orthorhombic EuAl2S4 (space group Cccm, no. 66), temperature: 300 K | r²SCAN | phononic part of the thermal conductivity for heat flow along the crystallographic a axis 8.0 W/m-K | κL,b 2.1 W/m-K | lattice thermal conductivity along [001] 2.1 W/m-K
Ruddlesden-Popper Sr3Fe2O6 | r2SCAN+U | Sr root mean square displacement (1D RMSD) at 0 K 0.039 Å | Fe root mean square displacement (1D RMSD) at 0 K 0.037 Å | O root mean square displacement (1D RMSD) at 0 K 0.060 Å
cubic Cs2NiF6 (space group Fm-3m, no. 225), electrons | r2SCAN+U + spin-orbit coupling (remark: The electrons are so heavy that they may hop rather than move in bands, which the calculation assumes) | thermopower at 300 K for a doping level of 1e+18 cm⁻³ -778 μV/K | thermopower at 300 K for a doping level of 1e+19 cm⁻³ -580 μV/K | thermopower at 300 K for a doping level of 1e+20 cm⁻³ -381 μV/K | thermopower at 300 K for a doping level of 1e+21 cm⁻³ -185 μV/K
EuGa2Al2 (space group I4/mmm) | GGA-PBEsol | spin-resolved λtr for the minority channel 0.37
Cu2CdSnSe2S2 (space group C2), at 300 K | r²SCAN | κL ∥ a (within one 100 nm grain) 1.7 W/m-K | κL ∥ b (within one 100 nm grain) 2.0 W/m-K | intragranular κ_lat along the c axis (grain size 100 nm) 2.1 W/m-K
tetragonal Ba2OTe (space group P4/nmm, no. 129) | r2SCAN+rVV10 | specific heat capacity at constant volume cV (T = 298 K) 0.227 J/(g K)
Mg4MnSe5 (space group I-4) | r2SCAN+rVV10 | mean force-constant self-term for Mg 99 N/m | mean force-constant self-term for Mn 103 N/m | mean force-constant self-term for Se 114 N/m
wulfenite (PbMoO4) | r²SCAN | specific heat capacity at constant volume cV (T = 298 K) 0.319 J/(g K)
Cu3POSe3 (space group Cm), holes | HSE06 + spin-orbit coupling | thermopower at 300 K for a doping level of 1e+18 cm⁻³ 437 μV/K | thermopower at 300 K for a doping level of 1e+19 cm⁻³ 244 μV/K | thermopower at 300 K for a doping level of 1e+20 cm⁻³ 90 μV/K | thermopower at 300 K for a doping level of 1e+21 cm⁻³ 31 μV/K
NbCoSn (space group F-43m) | r²SCAN | electron Fröhlich parameter αe 0.363 | binding energy of the electron polaron 14 meV | m*_pol (electron) 1.5 m_e | effective LO phonon energy ħω_LO 39 meV
tetragonal Bi2OSe2 (space group P4/nmm, no. 129) | r2SCAN+rVV10 | minimum Bi–O interatomic distance 2.36 Å | minimum Bi–Se interatomic distance 2.64 Å
monoclinic Tl2ZnI4 (space group P2_1, no. 4) | r2SCAN+rVV10 (remark: without LO-TO splitting) | ω_max(Γ) 182 cm^-1
triclinic SrLaTa2O3N3 (space group P1, no. 1), electrons | HSE06 + spin-orbit coupling | thermopower at 600 K for a doping level of 1e+18 cm⁻³ -572 μV/K | thermopower at 600 K for a doping level of 1e+19 cm⁻³ -375 μV/K | thermopower at 600 K for a doping level of 1e+20 cm⁻³ -193 μV/K | thermopower at 600 K for a doping level of 1e+21 cm⁻³ -73 μV/K
monoclinic Ca2Nb2O7 (space group P2_1, no. 4), temperature: 300 K | r²SCAN | phononic part of the thermal conductivity for heat flow along the crystallographic a axis 3.1 W/m-K | κL,b 2.4 W/m-K | lattice thermal conductivity along [001] 1.7 W/m-K
triclinic PdAuF6 (space group P-1, no. 2) | r2SCAN+rVV10 | total magnetic moment per atom 0.00 Bohr magnetons per atom
rhombohedral CdGaPS (space group R3m, no. 160) | r²SCAN (remark: signs depend on the cell's orientation) | NLO coefficient d33 41.8 pm/V | NLO coefficient d22 -26.3 pm/V | NLO coefficient d31 -16.1 pm/V